Simulation summary

| Crystal | Space group | expt. | Functional | Formation energy [eV per atom] |
|---|---|---|---|---|
| orthorhombic CsSnAs | Pmn2₁ | - | r²SCAN | -0.44 |
| rhombohedral NaSnCl₃ | R3c | - | r2SCAN+rVV10 | -1.56 |
| SrPdCl6 | R-3m | - | r2SCAN+rVV10 | -1.43 |
| ScAs | P63/mmc | ScAs (Fm-3m): formation enthalpy = -268 kJ/mol (298 K) | r²SCAN | -1.55 |
| tetragonal LiLuPd₂ | I4/mmm | - | r²SCAN | -0.72 |
| orthorhombic CsNaThTe₃ | Cmcm | - | r²SCAN | -1.39 |
| monoclinic PbC₄O₄ | C2/m | - | r²SCAN | -0.66 |
| monoclinic KSr₂SbS₄ | Cm | - | r2SCAN+rVV10 | -1.64 |